Simulation summary

At the r²SCAN level, Mn3Pt4Cu (Pmmm) shows a ⟨q_Bader⟩(Mn) of 0.99 e, a ⟨q_Bader⟩(Pt) of -0.81 e and a ⟨q_Bader⟩(Cu) of 0.27 e.

At the r²SCAN level, IrZnIn (Pmmm) shows an atomic volume of 19.0 Å³/atom.

At the r²SCAN level, Ca2Cu2Zn (Immm) shows a bare intraband plasma frequency ħω_p of 5.03 eV, a minimum Drude plasma frequency over polarization directions of 3.68 eV, a lowest plasmon energy of 11.00 eV, a plasmonic figure of merit −ε′/ε″ at 633 nm of 1.5, an αs (opaque sample) of 28 % and a visible light transmittance of a 10 nm film of 45 %.

At the r²SCAN level, Hf4MoS (C2/m) shows an EFG Vzz (Mo) of 12.8 ×10²¹ V/m², a (Vxx − Vyy)/Vzz at the Mo site of 0.89, a Mo quadrupolar coupling magnitude of 6.81 MHz, a highest ν_NQR(Mo) of 1.83 MHz, an EFG Vzz (S) of -2.85 ×10²¹ V/m² and a (Vxx − Vyy)/Vzz at the S site of 0.48.

According to HSE06, Sc3PTe2 (C2/c) has a computed band-gap energy of 0.00 eV.

According to r²SCAN, Mg3RhPt2In3 (P-62m) has a formation energy from the elements of -0.59 eV per atom.

According to r²SCAN, WSb2O6 (P21) has an electron effective mass along [010] of 0.91 m_0 and a me* (2° from [100]) of 1.7 m_0.

At the r²SCAN+U shifted to the HSE06 gap level, FeV(P2O7)2 (P1) shows a computed absorption threshold measured from the band-gap energy of 0.02 eV, a threshold energy for direct absorption of 10 per micrometer of 2.71 eV, a linear absorption coefficient (direct transitions, 589 nm) of 0.00 per μm and a limiting efficiency of a 0.5-micrometre-thick solar cell based on the direct absorption spectrum of 13.9 %.

At the r²SCAN+rVV10 level, cadmium diarsenide (CdAs2) (Pna2_1) shows a bulk-to-shear modulus ratio of 2.40, a speed of longitudinal sound waves of 3.91 km/s, a vt of 2.02 km/s, a Debye sound velocity vD of 2.26 km/s, a Debye temperature of 225 K and a minimum lattice thermal conductivity of 0.49 W m-1 K-1.

According to r²SCAN, Ra2CeIrO6 (Fm-3m) has an electron occupation of the 5d subshell per cerium atom of 1.7, a band center ε_5d − EF of occupied Ce states of -4.25 eV, an electron occupation of the 4f subshell per cerium atom of 1.0, a band center ε_4f − EF of occupied Ce states of -2.32 eV, an electron occupation of the 5d subshell per iridium atom of 6.6 and a band center ε_5d − EF of occupied Ir states of -3.50 eV.

According to r²SCAN, Cu3GaGe (Pmmn) has a Cu 3d partial density of states at the Fermi level per eV per Cu atom of 0.091, a Ga 4s partial density of states at the Fermi level per eV per Ga atom of 0.11, a Ga 4p partial density of states at the Fermi level per eV per Ga atom of 0.33, a Ge 4s partial density of states at the Fermi level per eV per Ge atom of 0.097 and a Ge 4p partial density of states at the Fermi level per eV per Ge atom of 0.34.

At the r²SCAN level, Gd3YO6 (R-3) shows an electron occupation of the 2p subshell per oxygen atom of 4.9 and an occupied O 2p band center relative to the valence band maximum of -1.40 eV.